SrSn2Te3 in C2/m
functional: PET-OMAD-S (machine-learned potential)
average volume per atom: 33.1 Å³/atom

intermetallic MgPd<sub>2</sub>Ag<sub>6</sub> in #12
functional: MACE-MPA-0 (machine-learned potential)
average volume per atom: 17.3 Å³/atom